rhombohedral manganese phosphorus triselenide (R-3) by vdW-DF-cx => formation energy from the elements -0.2 eV atom⁻¹